Formula & System & Method & Distance between the W-W neighbours that the load stretches most (at 0% strain) [Å] & Largest void radius at 0% strain (measured to the nearest nucleus) [Å] \\
\hline
Ni substituting for W at the Σ9 (114)[1-10] symmetric tilt grain boundary in bcc W & one Ni atom per 0.21 nm² of GB area, tension normal to the GB at 0 K, lateral lattice parameters fixed, 34-site bicrystal, minimum width 4.5 Å, GB spacing 13 Å, strain relative to the length of the clean bicrystal & DFT (r2SCAN) & 3.16 & 2.1 \\